Simulation summary

| Formula | Symmetry | Method | Formation energy [eV/atom] |
|---|---|---|---|
| ordered Mg0.25Cd0.75IrRhAl | P-43m, #215 | PBEsol | -0.46 |